DFT results

We ran r2SCAN+rVV10 on the reaction O-H* + SiH3(NMe2) → O-SiH3* + HNMe2 (first ligand exchange) on (101) surface of α-cristobalite SiO2 with 4.9 Q³ silanols per nm² (1.63 nm² cell) (remark: so low a frequency is only rough) and found that its TS imaginary frequency (lower bound) is 93 1/cm. When the etch step (*Ge)(*GeH)(*Si)Si(OH) + H2O(g) → (*GeH)(*Si)Si(OH)2 + *GeH (H2O breaking the Si-Ge back bond) on (100) surface of Si0.5Ge0.5 whose dimers each carry OH on silicon and H on germanium, on alternate sides of the row (at the Si that starts bonded to O at 1.66, Si at 2.36, Ge at 2.39 and Ge at 2.47 Å, whose 2.39 Å bond breaks, 1.22 nm² cell) is calculated with r2SCAN+rVV10 (remark: one random arrangement of the alloy; so low a frequency is only rough), the TS imaginary frequency (lower bound) is 128 1/cm. We ran r2SCAN+rVV10 on the etch step (*Ge)(*Si)(*SiH)SiF + HF(g) + H2O(g) → (*Si)(*SiH)SiF2 + *GeH + H2O(g) (HF breaking the Si-Ge back bond, with H2O as the proton's relay; Ge in place of one of the site's Si neighbours) on (2×1) Si(100) with H on every dimer atom, one each (1.18 nm² cell) (remark: the saddle covers only a later part of the step) and found that its lower bound on the magnitude of the transition-state imaginary frequency is 225 1/cm.